DFT results

1. conversion of adsorbed NH3 to adsorbed NH2 plus adsorbed hydrogen on Ru(10-15) covered beforehand by 2.2 TMM per nm², 1.35 nm² cell, tmm: trimethylenemethane: harmonic transition-state theory on optB88-vdW//rev-vdW-DF2 (remark: the same calculation in rev-vdW-DF2 missed its lab check on clean surfaces' barriers; the layer has a lower arrangement that the search missed; counts from the reactant's rearranged layer; the top may be too high, as its layer is in a higher form than the reactant's; the search may have missed a lower arrangement of the layer; any barrier to entering the layer is left out) log10 of the unblocked reaction probability per gas-surface encounter at 300 °C (no blocking by the layer) -0.8